{"compound": "Hf2Ta3WC6", "space_group": "Cm", "system": "+2% biaxial strain in the (001) plane, other dimensions held", "method": "GGA-PBE", "average nearest-neighbor distance [Å]": 2.255, "shortest Hf–neighbor distance in the first coordination shell [Å]": 2.277, "distance from hafnium to the furthest atom in its first coordination sphere [Å]": 2.371}
{"compound": "tetragonal Pb2SnO4 (lead-tin yellow type I)", "space_group": "P42/mbc, tetragonal", "system": "+2.4% biaxial strain in the (100) plane, other dimensions held", "method": "GGA-PBE", "average nearest-neighbor distance [Å]": 2.155, "shortest Sn–neighbor distance in the first coordination shell [Å]": 2.088, "distance from tin to the furthest atom in its first coordination sphere [Å]": 2.161}
{"compound": "rhombohedral Ni3Se2 (trinickel diselenide)", "space_group": "R32, rhombohedral", "system": "on the lattice of Ni3S2", "method": "GGA-PBE", "average nearest-neighbor distance [Å]": 2.256, "average distance from the Se site to its 6 nearest neighbors [Å]": 2.308}
{"compound": "monoclinic Cd5Hg3Te8", "space_group": "Pm, monoclinic", "system": "+3% biaxial strain in the (010) plane, other dimensions held", "method": "DFT-LDA", "average nearest-neighbor distance [Å]": 2.837, "shortest Hg–neighbor distance in the first coordination shell [Å]": 2.841, "distance from mercury to the furthest atom in its first coordination sphere [Å]": 2.861}